## Mn4Al4Si3Ge (I4mm, no. 107), FM spin arrangement
v2-sregTM results
net magnetic moment: 0.6 μB/atom